Within DFT (PBEsol), WO2 (Fm-3m) (+0.5% (001) biaxial strain) (remark: without LO-TO splitting) is found to have a highest Γ-point phonon frequency of 566 cm-1.